DFT results

We ran DFT-r2SCAN on Zn₅MgO₆ (space group No. 164) (+1% uniaxial strain along [0001]) and found that its lowest optical phonon at the zone centre (negative if imaginary) is 66.46 cm⁻¹, its mean electronic relative permittivity is 4.407 and its long-wavelength refractive index (mean over directions) is 2.099.